With vdW-DF-C09, we obtain for α-titanium nitride bromide in Pmmn, orthorhombic (-1.5% uniaxial strain along [001]) a lowest optical phonon at the zone centre (negative if imaginary) of 78.39 cm⁻¹. Calculations on Hf$_4$Ti$_4$CN$_7$ in Amm2, orthorhombic with MACE-MPA-0 (machine-learned potential) yield a lowest optical phonon at the zone centre (negative if imaginary) of 107.4 cm⁻¹. Calculations on Au$_2$Rb$_2$I$_3$Cl$_3$ in Fmm2, orthorhombic with PET-MAD-S 1.6+D3(BJ) (machine-learned potential) yield a lowest optical phonon at the zone centre (negative if imaginary) of -49.17 cm⁻¹. With DFT (PBEsol), we obtain for perovskite potassium magnesium hydride a lowest optical phonon at the zone centre (negative if imaginary) of 189.7 cm⁻¹.